DFT results

| compound | symmetry | case | expt. | method | calculated bandgap energy [eV] |
|---|---|---|---|---|---|
| L21 FeCo2Ge | - | +2.4% [110] uniaxial strain, lateral dimensions fixed | - | HSE06 | 0.0 |
| zinc-blende BeS | F-43m, No. 216 | +3% equibiaxial strain in (001), other strain components zero | unstrained BeS (F-43m): band gap 5.5 eV | DD-r2SCANH | 4.6 |
| tetragonal Mg3Cu4Al | P4/mmm, No. 123 | - | - | r2SCAN+D3(BJ)-ATM+SOC | 0.0 |
| trigonal Ca2SnTe3 | P-3m1, No. 164 | - | - | WC | 1.2 |
| LiCaP | P-62m | - | - | CAM-B3LYP | 5.1 |
| orthorhombic MgIr3 | Imm2, No. 44 | biaxial ε∥ = -2.25%, (001) plane | - | vdW-DF-cx | 0.0 |
| triclinic MgGa2Te3Se | P1, No. 1 | - | - | PBEsol | 1.5 |
| tetragonal Mg3Cu2In | P4/mmm, No. 123 | +1.5% equibiaxial strain in (001), other strain components zero | - | SCAN | 0.0 |
| trigonal Zr2S2SeTe | P3m1, No. 156 | +1.5% equibiaxial strain in (0001), other strain components zero | - | LDA (VWN) | 0.0 |
| tetragonal AlBAs2 | P-4m2, No. 115 | +1% equibiaxial strain in (001), other strain components zero | - | RS-DDH | 1.2 |
| trigonal AsNO | P32, No. 145 | at the lattice parameters of PNO | - | HSE06 | 4.4 |
| tetragonal Al6PAs5 | P-4m2, No. 115 | at 1 GPa | - | evGW0@r2SCAN | 2.0 |